Calculated properties

With r2SCAN meta-GGA, we obtain for LuBiO4 in P2/c an average Lu-site bond length (8 nearest neighbors) of 2.321 Å.